Simulation summary

## low-density a-InGaZnO₄ (5.53 g/cm³) with interstitial H, charge +1, as a hydroxyl whose O is bonded to Zn at 2.01 Å, Ga at 2.08 Å, In at 2.26 Å, with the next O 1.73 Å from H
r²SCAN results
remark: a learned potential made the glass; this method's wavenumbers just missed their lab check
O-H stretching vibration wavenumber without anharmonic correction: 3200 cm⁻¹
R_O-H: 0.993 Å
QTAIM charge of H: 0.62 e

## H_i in amorphous In₂O₃, charge -1, as a hydroxyl whose O is bonded to In at 2.28 Å, In at 2.35 Å, In at 2.58 Å, with the next O 2.26 Å from H
r²SCAN results
remark: a learned potential made the glass; this method's wavenumbers just missed their lab check
O-H stretching vibration wavenumber without anharmonic correction: 3712 cm⁻¹
R_O-H: 0.967 Å
QTAIM charge of H: 0.54 e

## H interstitial in amorphous In-Ga-Zn-O (In:Ga:Zn = 2:1:3), charge -1, as a hydroxyl whose O is bonded to Zn at 1.97 Å, Ga at 2.18 Å, In at 2.26 Å, with the next O 1.6 Å from H
r²SCAN results
remark: a learned potential made the glass; this method's wavenumbers just missed their lab check
O-H stretching vibration wavenumber without anharmonic correction: 2810 cm⁻¹
R_O-H: 1.009 Å
QTAIM charge of H: 0.61 e

## H interstitial in amorphous In-Ga-Zn-O (In:Ga:Zn = 3:1:2), charge -1, as a hydroxyl whose O is bonded to In at 2.15 Å, In at 2.17 Å, Zn at 2.25 Å, with the next O 2.21 Å from H
r²SCAN results
remark: a learned potential made the glass; this method's wavenumbers just missed their lab check
O-H stretching vibration wavenumber without anharmonic correction: 3670 cm⁻¹
R_O-H: 0.970 Å
QTAIM charge of H: 0.60 e

## H interstitial in amorphous In-Sn-Zn-O (In:Sn:Zn = 3:1:2), charge +1, as a hydroxyl whose O is bonded to Sn at 2.10 Å, In at 2.18 Å, Zn at 2.28 Å, with the next O 1.62 Å from H
r²SCAN results
remark: a learned potential made the glass; this method's wavenumbers just missed their lab check
O-H stretching vibration wavenumber without anharmonic correction: 3089 cm⁻¹
R_O-H: 0.993 Å
QTAIM charge of H: 0.60 e

## interstitial H in amorphous In-Zn oxide (In:Zn = 1:2), charge +1, as a hydroxyl whose O is bonded to Zn at 1.95 Å, Zn at 1.99 Å, Zn at 2.04 Å, with the next O 1.49 Å from H
r²SCAN results
remark: a learned potential made the glass; this method's wavenumbers just missed their lab check
O-H stretching vibration wavenumber without anharmonic correction: 2459 cm⁻¹
R_O-H: 1.030 Å
QTAIM charge of H: 0.64 e

## H interstitial in amorphous In-Ga-Zn-O (In:Ga:Zn = 4:2:3), charge -1, as a hydroxyl whose O is bonded to In at 2.08 Å, In at 2.10 Å, with the next O 1.58 Å from H
r²SCAN results
remark: a learned potential made the glass; this method's wavenumbers just missed their lab check
O-H stretching vibration wavenumber without anharmonic correction: 2757 cm⁻¹
R_O-H: 1.013 Å
QTAIM charge of H: 0.64 e

## interstitial H in amorphous In-Sn oxide (In:Sn = 9:1), charge -1, as a hydroxyl whose O is bonded to Sn at 2.20 Å, In at 2.25 Å, In at 2.32 Å, with the next O 1.39 Å from H
r²SCAN results
remark: a learned potential made the glass; this method's wavenumbers just missed their lab check
O-H stretching vibration wavenumber without anharmonic correction: 2054 cm⁻¹
R_O-H: 1.054 Å
QTAIM charge of H: 0.62 e

## H interstitial in amorphous In-Ga-Sn-O (In:Ga:Sn = 4:1:1), charge +1, as a hydroxyl whose O is bonded to In at 2.16 Å, In at 2.21 Å, In at 2.60 Å, with the next O 1.62 Å from H
r²SCAN results
remark: a learned potential made the glass; this method's wavenumbers just missed their lab check
O-H stretching vibration wavenumber without anharmonic correction: 2970 cm⁻¹
R_O-H: 1.002 Å
QTAIM charge of H: 0.62 e

## H interstitial in amorphous In-Ga-Zn-O (In:Ga:Zn = 10:1:1), charge -1, as a hydroxyl whose O is bonded to In at 2.13 Å, In at 2.16 Å, with the next O 1.68 Å from H
r²SCAN results
remark: a learned potential made the glass; this method's wavenumbers just missed their lab check
O-H stretching vibration wavenumber without anharmonic correction: 3294 cm⁻¹
R_O-H: 0.986 Å
QTAIM charge of H: 0.60 e

## H interstitial in amorphous In-Ga-Zn-O (In:Ga:Zn = 1:2:1), charge +1, as a hydroxyl whose O is bonded to Zn at 1.99 Å, Zn at 2.03 Å, Zn at 2.09 Å, with the next O 2.58 Å from H
r²SCAN results
remark: a learned potential made the glass; this method's wavenumbers just missed their lab check
O-H stretching vibration wavenumber without anharmonic correction: 3732 cm⁻¹
R_O-H: 0.967 Å
QTAIM charge of H: 0.58 e

## H interstitial in amorphous In-Ga-O (In:Ga = 3:1), charge +1, as a hydroxyl whose O is bonded to Ga at 1.87 Å, In at 2.16 Å, with the next O 1.79 Å from H
r²SCAN results
remark: a learned potential made the glass; this method's wavenumbers just missed their lab check
O-H stretching vibration wavenumber without anharmonic correction: 3256 cm⁻¹
R_O-H: 0.990 Å
QTAIM charge of H: 0.62 e

## H interstitial in amorphous In-Ga-Zn-O (In:Ga:Zn = 2:3:1), charge +1, as a hydroxyl whose O is bonded to Ga at 1.88 Å, In at 2.21 Å, with the next O 2.07 Å from H
r²SCAN results
remark: a learned potential made the glass; this method's wavenumbers just missed their lab check
O-H stretching vibration wavenumber without anharmonic correction: 3624 cm⁻¹
R_O-H: 0.971 Å
QTAIM charge of H: 0.58 e

## H interstitial in amorphous In-Ga-Zn-O (In:Ga:Zn = 3:1:1), charge -1, as a hydroxyl whose O is bonded to Ga at 1.90 Å, Zn at 2.00 Å, with the next O 2.0 Å from H
r²SCAN results
remark: a learned potential made the glass; this method's wavenumbers just missed their lab check
O-H stretching vibration wavenumber without anharmonic correction: 3567 cm⁻¹
R_O-H: 0.974 Å
QTAIM charge of H: 0.61 e

## H interstitial in amorphous In-Ga-Zn-O (In:Ga:Zn = 2:1:1), charge -1, as a hydroxyl whose O is bonded to Zn at 2.05 Å, In at 2.23 Å, In at 2.25 Å, with the next O 1.99 Å from H
r²SCAN results
remark: a learned potential made the glass; this method's wavenumbers just missed their lab check
O-H stretching vibration wavenumber without anharmonic correction: 3453 cm⁻¹
R_O-H: 0.979 Å
QTAIM charge of H: 0.59 e

## H interstitial in amorphous In-Ga-Zn-O (In:Ga:Zn = 4:1:1), charge +1, as a hydroxyl whose O is bonded to Ga at 1.92 Å, In at 2.08 Å, with the next O 1.96 Å from H
r²SCAN results
remark: a learned potential made the glass; this method's wavenumbers just missed their lab check
O-H stretching vibration wavenumber without anharmonic correction: 3425 cm⁻¹
R_O-H: 0.980 Å
QTAIM charge of H: 0.62 e